{"compound": "MoPt2", "space_group": "Immm", "system": "[010] axis strained uniaxially by -3%", "method": "r²SCAN", "distance from Mo to its farthest first-shell neighbor [Å]": 2.829, "average lateral strain [%]": 1.193}